Computed values

compound  symmetry  case  functional  remark  result
zinc blende GaP  F-43m  O atom occupying a P lattice site complexed with a H interstitial defect, charge 0, C3v symmetry, atom: the defect's H, with 1 Ga as neighbours  r2SCAN  the cell may be too small  on-site force constant (stiffest axis, with all other atoms held) 16.7 eV/Å²; on-site force constant (middle axis, with all other atoms held) 0.70 eV/Å²; on-site force constant (softest axis, with all other atoms held) 0.69 eV/Å²; harmonic zero-point energy with H less that with D 53 meV
amorphous SiO₂ surface with 4.1 OH groups per nm²  -  band of the bend of OH bonded to Si (mixed with the Si-O stretch of OH bonded to Si; 2 modes per cell) at the reacting site after the step O-H* + O-HfI3* → (O)2HfI2* + HI (earlier: HfI4 binds at O-H and loses I as HI), in-plane cell area of 1.5 nm²  r²SCAN+rVV10  not checked against measurements; one small patch, and a learned potential made the glass; the product may have lower forms; less sure, as it couples to atoms that were held  infrared intensity (per cell, field normal to the surface) 34 km/mol
hydroxylated (001) surface of monoclinic HfO₂ with 7.6 bridging OH groups per nm²  -  N atom (in C8H24N4Ta; bonded to 2 C and Ta, and to Hf of the surface; one of 2 alike) of the adsorbed product of the step O-H* + Ta(NMe2)5 → O-Ta(NMe2)4* + HNMe2, adsorption density 0.95 nm⁻²  HSE06 ΔSCF on r²SCAN+rVV10 geometries  its lab check passed, but had no case like this; the product may have lower forms  core-level N 1s binding energy (from the vacuum level of the adsorbate-free surface, calibrated to one measured line) 402.90 eV
gas-phase ligand exchange via proton transfer IrCl(CO)₃ + CH₃CH(CH₃)OH → Ir(CH₃CH(CH₃)O)(CO)₃ + HCl  -  -  collision-limit rate theory on ωB97M-V//ωB97X-D3(BJ)  this method missed its lab check on rates; no saddle was found, and the real rate may be far lower  log10 of an upper bound on the reaction probability per collision (100 °C, high-pressure limit) -13.8; log10 of an upper bound on the reaction probability per collision (200 °C, high-pressure limit) -11.3; log10 of an upper bound on the reaction probability per collision (300 °C, high-pressure limit) -9.6; log10 of an upper bound on the reaction probability per collision (400 °C, high-pressure limit) -8.4
tetragonal GeO₂  -  Tc atom occupying a Ge lattice site, charge -1, spin 1, about D2h symmetry, nucleus: Ge with 6 O at 1.83 to 1.93 Å, 2.9 Å from the atom with the most spin, mean of 2 alike  r²SCAN on HSE06 geometries  the isotropic part lacks core polarization  isotropic ⁷³Ge hyperfine coupling a 5.86 MHz; axial ⁷³Ge hyperfine coupling b (A∥ = a + 2b) 0.10 MHz
diamond cubic Si  Fd-3m  Fe on Si's site, with the pure elements as reservoirs  HSE06  a hybrid suits this metal reservoir poorly; not checked against measurements  formation energy with Fermi level at valence band top (charge +1) 2.42 eV
2H-phase WSe₂ (P63/mmc) with 1% Br-for-Se substitution (dopant concentration 3.2×10²⁰ cm⁻³)  -  ordered uncharged dopants in a bulk layered crystal, r2SCAN+rVV10-optimized lattice of the undoped material, spin-orbit effects ignored  r²SCAN on r²SCAN+rVV10 geometries  not checked against measurements; one dopant per cell can't show mixed charge states  number of free electrons per dopant 1
bond-breaking step that turns adsorbed SiH₃F into adsorbed SiH₃ plus fluorine adatom on Co/Si-terminated CoSi₂(110)  -  -  RPBE//rev-vdW-DF2  it probably has a faster way to split; only an estimate, as no saddle converged; a reactant or product has no intact minimum  energy of the transition state relative to the gas-phase reactant 0.17 eV
the gas-phase dissociative ionization e⁻ + AlCl3(NMe3) → AlCl2(NMe3)⁺ + Cl + 2 e⁻  -  -  CCSD(T)//ωB97X-D3(BJ)  not checked against measurements  thermochemical threshold energy at 0 K 11.20 eV
complexation of aqueous Ru(OH)₄(H₂O)₂ by C₂H₅NO₂ to form Ru(C₂H₄NO₂)(OH)₃(H₂O) plus 2 H₂O  -  ligand, in any protonation state: glycinate  ωB97M-V/SMD//B3LYP-D4 with 12 explicit outer waters  not checked against measurements, and ωB97M-V/SMD's mean absolute error on binding constants is 2.5 log units  log10 of the equilibrium constant at 25 °C 4.6; standard Gibbs energy of reaction at 25 °C -26.2 kJ/mol
Nb4N3  I4/mmm  Na migration by the vacancy mechanism, on Nb's site, paired with a vacancy of Nb  RPBE on r²SCAN geometries  the same calculation in r2SCAN missed its lab check  activation energy of diffusion at a fixed vacancy concentration 3.38 eV
amorphous indium gallium zinc oxide with an atomic ratio of In:Ga:Zn = 3:1:1  -  In atom (bonded to 5 O; 2.70 Å from the defect) at interstitial H (charge +1; as a hydroxyl; nearest metals In at 2.6 Å, Ga at 2.7 Å, In at 2.7 Å, In at 2.8 Å and In at 2.8 Å)  r2SCAN  such values missed their lab check, which had only other elements; a learned potential made the glass  quadrupole coupling C_Q of ¹¹⁵In 204 MHz; field-gradient asymmetry η 0.31
amorphous InZnO_x (In/Zn = 1/3)  -  Zn atom (neighbours O at 1.92, 2.02 and 2.03 Å; H at 1.64 Å; nearest metal Zn at 2.74 Å; 1.64 Å from the defect) at interstitial H (charge -1; as H on metal; nearest metals Zn at 1.6 Å, Zn at 1.7 Å, Zn at 2.7 Å, In at 2.9 Å and Zn at 3.2 Å)  LAK ΔSCF on r²SCAN geometries  not checked against measurements; a learned potential made the glass; usually not the lowest form at this charge; includes a lasting rearrangement of the glass; without the cell's charged background, about 0.2 eV higher per unit of positive charge  core-level Zn 2p binding-energy shift (relative to its element's mean in the defect-free film) 0.13 eV
missing O atom with H added, near the boundary of amorphous SiO₂ on amorphous InGaZnO₄ (model 2)  -  at a depth of 0.5 Å in amorphous InGaZnO₄ from interface 2  HSE06  one site in one model; the defect moves or rebonds away from this site; a lower structure may be missing; the passivant doesn't stay bonded at the defect; includes a wider rearrangement of the stack; not checked against measurements  binding energy (positive if bound) relative to interstitial H 5.0 Å into the amorphous SiO2 (Fermi level at the VBM of amorphous InGaZnO4) 0.18 eV; binding energy (positive if bound) relative to interstitial H 5.0 Å into the amorphous SiO2 (Fermi level at mid-gap of amorphous InGaZnO4) 0.18 eV
free-standing Hf₀.₅Zr₀.₅O₂ slab (parent phase: monoclinic P21/c, orientation: (110), cation layers: 8)  -  alternate-plane Hf/Zr ordering, N-for-O substitution at 1 × (2 for 3) per 38 Å² of each face  r²SCAN+rVV10  not checked against measurements  spacing between cation layers 7 and 8 (counted from the face with the higher vacuum level) 1.439 Å
InSb (F-43m) with Ge on 3.12% of the In sites (4.5×10²⁰ cm⁻³)  -  periodic array of neutral dopants, at the undoped r2SCAN+rVV10 lattice, no spin-orbit coupling  LAK on r²SCAN geometries  not checked against measurements  shift on doping of the lowest level into which the conduction band edge splits -0.255 eV; spectral weight of the lowest level into which the conduction band edge splits 72 %; shift on doping of the second-lowest level into which the conduction band edge splits 0.325 eV; spectral weight of the second-lowest level into which the conduction band edge splits 24 %
interstitial H near the interface of Hf0.5Zr0.5O2/SiO2 on Si(001)  -  2.3 Å into the amorphous Hf0.5Zr0.5O2 from interface 2, the first interface of SiO2 with Hf0.5Zr0.5O2, bonded to 1 O at charge +1, bonded to 2 Hf at charge -1, Fermi level at the VBM of Si, against H2 molecules  HISS  one site in one model; includes a wider rearrangement of the stack; not converged with the cell's size; not checked against measurements  formation energy (charge +1) -1.41 eV
interstitial H in amorphous In-Ga-Zn oxide (In:Ga:Zn = 1:1:4)  -  156-atom sample no. 4  HSE06 (relaxed in HSE06) + transition-state theory with r²SCAN prefactors  a learned potential made the glass; the activation energy is too high, to judge by measurements  log10 of the defect's diffusivity in cm²/s (charge +1, at 100 °C) -14.1; log10 of the defect's diffusivity in cm²/s (charge +1, at 200 °C) -11.6; log10 of the defect's diffusivity in cm²/s (charge +1, at 300 °C) -9.9
zinc-blende GaAs  F-43m  interstitial Rh, net spin 2 μB at charge +1 and 1 μB at charge 0  DD-r²SCAN  from an extrapolated curve; such barriers missed their lab check, and real ones can be far lower  classical capture barrier from the configuration-coordinate curves (hole capture at charge 0) 0.39 eV
amorphous Al2O3 with 7.2 F per nm²  -  Cl atom (bonded to Cl) of intact adsorbed Cl2, coverage 0.90 per nm²  PBEsol ΔSCF on r²SCAN+rVV10 geometries  its lab check passed, but had no case like this; one small patch, and a learned potential made the glass; the surface is metastable, as it has a lower form; less sure, as electrons probably drifted into a level that the hole pulls down  core-level Cl 2p3/2 binding energy (from the vacuum level of the adsorbate-free surface, calibrated to one measured line) 207.11 eV
Al₃Ti  I4/mmm  Cl on Al's site near Al on Ti's site, Al3Ti-type structure  LAK + defect scattering theory  not checked against measurements  residual resistivity in the dilute limit (averaged over directions) 40.7 μΩ cm per at.%
SiH₃Cl* dissociation to SiH₂Cl* and H* on the Co/Si-terminated CoSi(100) surface at a preadsorbed CO coverage of 3.4 nm⁻²  -  in-plane cell area 1.17 nm²  r²SCAN+rVV10//rev-vdW-DF2  the same calculation in rev-vdW-DF2 missed its lab check on clean surfaces' barriers; it may split as it lands; the slab's lower magnetic state isn't used  activation barrier from the adsorbed reactant 0.36 eV
cubic Y₂O₃  -  F atom occupying an O lattice site complexed with a N atom occupying an O lattice site, charge -1, spin 1/2, about C1 symmetry, nucleus: Y with 6 O at 2.24 to 2.38 Å, 3.82 Å from the atom with the most spin  HSE06  hardly checked against measurements for such a metal; this charge is never the stable one; the orbital term is left out, and may be large; the isotropic part lacks core polarization  principal ⁸⁹Y hyperfine value (smallest in size) -21.3 MHz; principal ⁸⁹Y hyperfine value (middle in size) -22.4 MHz; principal ⁸⁹Y hyperfine value (largest in size) -30.4 MHz
GaSb  F-43m  under [111] uniaxial compressive stress  r2SCAN  -  distance between the Ga-Sb neighbours that the load stretches most (at 10% compressive strain) 2.645 Å; distance between the Ga-Sb neighbours that the load stretches most (at 12% compressive strain) 2.647 Å; distance between the Ga-Sb neighbours that the load stretches most (at 14% compressive strain) 2.650 Å